[DD-PBE0 on HSE06 geometries] bixbyite In2O3 [Ia-3], N on O's site next to N on O's site, charge +2, spin 1, about C2 symmetry, nucleus: In with 5 O at 2.11 to 2.20 Å and 1 N at 2.47 Å, 2.47 Å from the atom with the most spin, mean of 2 alike (remark: the isotropic part lacks core polarization): isotropic part of the ¹¹⁵In hyperfine interaction = 63.4 MHz, ¹¹⁵In anisotropic HF coupling A_aniso (A∥ = A_iso + 2A_aniso) = 9.38 MHz